Simulation summary

Crystal & Symmetry & System & Theory & Remark & Change in the relaxed work of separation per B atom (its segregation energy from the crystal to the new surface, negative if it embrittles) [eV] & Relative change in the relaxed work of separation (from the pure crystal's) [%] & Relaxed work of separation (both faces together) [J/m²] \\
\hline
Cu (copper) & Fm$\bar{3}$m & decohesion at a (100) layer of interstitial boron atoms, boron sheet concentration 3.92/nm², equivalent to 1 in every 4 primitive planar cells, neutral supercell, split at an interlayer distance of 1.79 Å & DFT-r2SCAN & not checked against measurements & -0.87 & -15.6 & 2.94 \\